Calculated properties

1. sodium hyperoxide (NaO₂), (010) surface slab, t ≈ 8 Å, outermost O atoms replaced with S: DFT (PBEsol) mean nearest-neighbor separation 1.762 Å, separation of the outermost nuclei along the surface normal 7.660 Å, distance from a substituted site to the nearest host atom in the film 1.584 Å
2. Hf₃ZrSSe₇ [Cm, #8], 2D slab, 2L: PBE+D3(BJ) mean nearest-neighbor separation 2.627 Å, separation of the outermost nuclei along the surface normal 9.261 Å, mean interlayer d-spacing 6.061 Å
3. NaCl-type cerium monosulfide, (110) face, film 9.9 angstroms in thickness: DFT (PBEsol) mean nearest-neighbor separation 2.760 Å, extent of the slab's atomic coordinates along the surface normal 8.060 Å, minimum interatomic distance 2.699 Å
4. TaVP₂ [Imm2, #44], (100) face, film 8.1 angstroms in thickness: DFT (PBE) mean nearest-neighbor separation 2.389 Å, extent of the slab's atomic coordinates along the surface normal 6.565 Å, minimum interatomic distance 2.240 Å
5. magnesium metavanadate (MgV₂O₆) [C2/m, #12], (010) face, film 5.2 angstroms in thickness: DFT (PBEsol) mean nearest-neighbor separation 1.722 Å, extent of the slab's atomic coordinates along the surface normal 5.056 Å, minimum interatomic distance 1.633 Å
6. alpha-TiNBr [Pmmn], sheet, 1 layer: PBE+D3(BJ) mean nearest-neighbor separation 2.202 Å, separation of the outermost nuclei along the surface normal 5.493 Å, lattice parameter along the a axis 3.350 Å, unit-cell parameter b 3.922 Å
7. Al₃PAs₂ [I-4m2, #119], (100) face, film 10.0 angstroms in thickness: r2SCAN meta-GGA mean nearest-neighbor separation 2.391 Å, extent of the slab's atomic coordinates along the surface normal 8.418 Å, minimum interatomic distance 2.326 Å
8. MgMnMo₂N₄ [P-3m1, #164], (11-20) face, film 7.1 angstroms in thickness: DFT (PBEsol) mean nearest-neighbor separation 2.018 Å, extent of the slab's atomic coordinates along the surface normal 5.786 Å, minimum interatomic distance 1.921 Å